LiBaB3S6 (Cc) by PET-OMAD-S (machine-learned potential) -> formation energy per atom -0.92 eV atom⁻¹
Sc3GaO6 (R3) by PBEsol -> formation energy per atom -3.19 eV atom⁻¹
B20 PtAl (P2_13) by PBE -> formation energy per atom -1.04 eV atom⁻¹; vs observed: formation enthalpy = -47.95 kcal/mol (298 K)
In2TeS (Pmn2_1) by PET-MAD-S 1.6 (machine-learned potential) -> formation energy per atom -0.53 eV atom⁻¹
HfZr3CN3 (P3m1) by PET-OMAD-S (machine-learned potential) -> formation energy per atom -1.63 eV atom⁻¹
SnGe (P6_3mc) by LDA -> formation energy per atom 0.04 eV atom⁻¹
SrCuP (P6_3/mmc) by PET-OMAD-S (machine-learned potential) -> formation energy per atom -0.85 eV atom⁻¹
InGa2Al2SbAs4 (Cm) by PBE -> formation energy per atom -0.32 eV atom⁻¹
HfPtS4 (P2/m), sheet, 1 layer by MACE-MPA-0+D3(BJ) (machine-learned potential) -> formation energy per atom -0.85 eV atom⁻¹
ZrN (P63/mmc) by PBE -> formation energy per atom -1.71 eV atom⁻¹; vs observed: ZrN (Fm-3m): formation enthalpy = -365.3 kJ/mol (298.15 K)
beta-InSe (P6_3/mmc), sheet, 1-layer by r²SCAN+D3(BJ) (remark: doubtful: it includes the strain energy of another functional's geometry) -> formation energy per atom -0.61 eV atom⁻¹
BiSb3Te6, sheet by r2SCAN (remark: doubtful: it includes the strain energy of another functional's geometry) -> formation energy per atom -0.14 eV atom⁻¹
NbWSe2Te2 (P-6m2) by r²SCAN+rVV10 -> formation energy per atom -0.49 eV atom⁻¹
NiSi2 (Fm-3m) by vdW-DF2 (remark: doubtful: it includes the strain energy of another functional's geometry) -> formation energy per atom 0.05 eV atom⁻¹; vs observed: formation enthalpy = -94.2 kJ/mol (298 K)
CoSn2 (I4/mcm) by PET-OMat-S (machine-learned potential) -> formation energy per atom -0.07 eV atom⁻¹
ZrTiSe4 (P2/m) by PET-OMAD-S (machine-learned potential) (remark: doubtful: it includes the strain energy of another functional's geometry) -> formation energy per atom -1.23 eV atom⁻¹